{"formula": "aluminum nitride", "case": "C(N)-Be(Al) complex, charge -1, spin 1/2, about C3v symmetry, nucleus: Al with 4 N at 1.89 to 1.90 Å, 4.79 Å from the atom with the most spin, mean of 3 alike", "xc": "DFT-HSE06", "remark": "the isotropic part lacks core polarization", "principal ²⁷Al hyperfine coupling of smallest magnitude [MHz]": 6.60, "²⁷Al principal hyperfine constant A_ii (middle in magnitude) [MHz]": 6.77, "largest-magnitude principal value of the ²⁷Al hyperfine tensor [MHz]": 9.78}